Simulation summary

Compound	System	Method	Remark	Result
the reaction Si3H8* → SiH3SiH2* + SiH3* on Si-terminated CoSi2(111) precovered with 5.4 Co per nm²	1.12 nm² cell	harmonic transition-state theory on optB88-vdW//rev-vdW-DF2	the same calculation in rev-vdW-DF2 missed its lab check on clean surfaces' barriers; a pose with a barely broken bond is lower; an adsorbed state may be short-lived; it may split as it lands; the program warned about an electronic state; the path may rise further; only an estimate, as no saddle converged	decadic logarithm of the forward rate coefficient in s⁻¹ at 200 °C 9.2; decadic logarithm of the forward rate coefficient in s⁻¹ at 300 °C 9.8; decadic logarithm of the forward rate coefficient in s⁻¹ at 400 °C 10.3
surface reaction Mo(NH₂)(PF₃)₅(ads) → Mo(PF₃)₅(ads) + NH₂(ads) on Mo/N-terminated β-Mo₂N(001)	-	harmonic transition-state theory on RPBE//rev-vdW-DF2	further bonds break past the saddle	decadic logarithm of the forward rate coefficient in s⁻¹ at 200 °C 4.5; decadic logarithm of the forward rate coefficient in s⁻¹ at 300 °C 5.9; decadic logarithm of the forward rate coefficient in s⁻¹ at 400 °C 6.9; log10 of the site-normalized backward rate constant in s⁻¹ at unit coverages, 300 °C 4.2
CH₃CH₂I* → C₂H₅* + I* on Ru(0001) with 3.1 Me-amd per nm²	1.59 nm² cell, Me-amd: N,N'-dimethylacetamidinate	harmonic transition-state theory on rev-vdW-DF2	this method missed its lab check on clean surfaces' barriers	decadic logarithm of the forward rate coefficient in s⁻¹ at 200 °C 9.5; decadic logarithm of the forward rate coefficient in s⁻¹ at 300 °C 10.0; decadic logarithm of the forward rate coefficient in s⁻¹ at 400 °C 10.4; log10 of the site-normalized backward rate constant in s⁻¹ at unit coverages, 300 °C 0.6
CH₃CH₂I(ads) → CH₃CHI(ads) + H(ads) on Mo(110) at a PhEt precoverage of 1.7 nm⁻²	1.75 nm² cell, PhEt: ethylbenzene	harmonic transition-state theory on RPBE//rev-vdW-DF2	the barrier may be far too high, as the path may not begin at the reactant's lowest pose; the layer rearranges into a higher form than its reference, and a lower one may exist; the search may have missed a lower arrangement of the layer; the path may rise further; only an estimate, as no saddle converged; further bonds break past the saddle	decadic logarithm of the forward rate coefficient in s⁻¹ at 200 °C -8.1; decadic logarithm of the forward rate coefficient in s⁻¹ at 300 °C -4.4; decadic logarithm of the forward rate coefficient in s⁻¹ at 400 °C -1.7
reaction Rh(acac)(cod)* + H* → Rh(cod)* + Hacac* on Rh(111) precovered with 5.1 H per nm²	1.57 nm² cell, Hacac: acetylacetone (enol), acac: acetylacetonate, cod: 1,5-cyclooctadiene	harmonic transition-state theory on rev-vdW-DF2	this method missed its lab check on clean surfaces' barriers; a lower path, on which other bonds change too, may exist; may be too fast, as any rise to the separated fragments isn't counted	log10 of the forward rate constant in s⁻¹ at 200 °C, per site at unit coverages 1.7; log10 of the forward rate constant in s⁻¹ at 300 °C, per site at unit coverages 4.0; log10 of the forward rate constant in s⁻¹ at 400 °C, per site at unit coverages 5.6
CO₂* → CO* + O* on Si-terminated tetragonal MoSi₂(112) with 12.1 O/nm² preadsorbed	periodic surface cell of 1.24 square nanometres	harmonic transition-state theory on rev-vdW-DF2	this method missed its lab check on clean surfaces' barriers; the surface itself rearranges; the layer rearranges into a higher form than its reference, and a lower one may exist; the layer has a lower arrangement that the search missed; the barrier may be too high, as the path starts above the reactants' lowest state; may include a further rebuilding of the surface	decadic logarithm of the forward rate coefficient in s⁻¹ at 200 °C 3.3; decadic logarithm of the forward rate coefficient in s⁻¹ at 300 °C 5.5; decadic logarithm of the forward rate coefficient in s⁻¹ at 400 °C 7.0
HCOOH* → HCOO* + H* on Ir(111) with 2.5 Me-amd per nm²	1.61 nm² cell, Me-amd: N,N'-dimethylacetamidinate	harmonic transition-state theory on optB88-vdW//rev-vdW-DF2	the same calculation in rev-vdW-DF2 missed its lab check on clean surfaces' barriers; the barrier may be too high, as the path starts above the reactants' lowest state	decadic logarithm of the forward rate coefficient in s⁻¹ at 200 °C 8.2; decadic logarithm of the forward rate coefficient in s⁻¹ at 300 °C 8.8; decadic logarithm of the forward rate coefficient in s⁻¹ at 400 °C 9.1; log10 of the site-normalized backward rate constant in s⁻¹ at unit coverages, 300 °C 6.2
the reaction Hf(CH3O)(CH3)* → Hf(CH3)* + CH3O* on Hf/N-terminated HfN(100)	-	harmonic transition-state theory on optB88-vdW//rev-vdW-DF2	the same calculation in rev-vdW-DF2 missed its lab check on barriers	decadic logarithm of the forward rate coefficient in s⁻¹ at 200 °C -5.0; decadic logarithm of the forward rate coefficient in s⁻¹ at 300 °C -2.0; decadic logarithm of the forward rate coefficient in s⁻¹ at 400 °C 0.0; log10 of the site-normalized backward rate constant in s⁻¹ at unit coverages, 300 °C 6.8
reaction Al(CH3CH(CH2)CH3)2(iPr-amd)* → Al(CH3CH(CH2)CH3)2* + iPr-amd* on Al-terminated NiAl(100)	iPr-amd: N,N'-diisopropylacetamidinate	harmonic transition-state theory on RPBE//rev-vdW-DF2	the reactant is unbound in this method, so this means little	decadic logarithm of the forward rate coefficient in s⁻¹ at 200 °C 13.0; decadic logarithm of the forward rate coefficient in s⁻¹ at 300 °C 13.1; decadic logarithm of the forward rate coefficient in s⁻¹ at 400 °C 13.1
reaction Al(N(CH3)2)Cl* → Al(N(CH3)2)* + Cl* on Al/Cu-terminated θ-CuAl2(101)	-	harmonic transition-state theory on RPBE//rev-vdW-DF2	-	decadic logarithm of the forward rate coefficient in s⁻¹ at 200 °C 3.8; decadic logarithm of the forward rate coefficient in s⁻¹ at 300 °C 5.4; decadic logarithm of the forward rate coefficient in s⁻¹ at 400 °C 6.5; log10 of the site-normalized backward rate constant in s⁻¹ at unit coverages, 300 °C 7.6
reaction RuCl₂(CO)₃* + AlCl₂* → RuCl(CO)₃* + AlCl₃* on the Al/Ru-terminated RuAl(110) surface	-	harmonic transition-state theory on rev-vdW-DF2	this method missed its lab check on barriers; the saddle has no imaginary mode on a rigid slab	log10 of the forward rate constant in s⁻¹ at 200 °C, per site at unit coverages 9.4; log10 of the forward rate constant in s⁻¹ at 300 °C, per site at unit coverages 10.0; log10 of the forward rate constant in s⁻¹ at 400 °C, per site at unit coverages 10.3; log10 of the site-normalized backward rate constant in s⁻¹ at unit coverages, 300 °C 4.1
reaction Al(CH3CH(CH2)CH3)2F* → Al(CH3CH(CH2)CH3)F* + CH3CH(CH2)CH3* on Al-terminated D023-ZrAl3(110)	-	harmonic transition-state theory on r2SCAN+rVV10//rev-vdW-DF2	the same calculation in rev-vdW-DF2 missed its lab check on barriers	decadic logarithm of the forward rate coefficient in s⁻¹ at 200 °C 12.1; decadic logarithm of the forward rate coefficient in s⁻¹ at 300 °C 12.2; decadic logarithm of the forward rate coefficient in s⁻¹ at 400 °C 12.2; log10 of the site-normalized backward rate constant in s⁻¹ at unit coverages, 300 °C 11.0; reactive sticking coefficient at 300 °C (log10) 0.0
the reaction Si3H8* + Cl* → SiH3SiH2SiH2* + HCl* on Si-terminated tetragonal WSi2(112) precovered with 8.0 Cl per nm²	1.24 nm² cell	harmonic transition-state theory on RPBE//rev-vdW-DF2	the surface itself rearranges; the layer rearranges into a lower form than its reference; the layer has a lower arrangement that the search missed; the barrier may be too high, as the path starts above the reactants' lowest state; the layer rearranges into a higher form than its reference, and a lower one may exist; may include a further rebuilding of the surface	log10 of the forward rate constant in s⁻¹ at 200 °C, per site at unit coverages -16.3; log10 of the forward rate constant in s⁻¹ at 300 °C, per site at unit coverages -11.4; log10 of the forward rate constant in s⁻¹ at 400 °C, per site at unit coverages -8.0; log10 of the site-normalized backward rate constant in s⁻¹ at unit coverages, 300 °C -4.1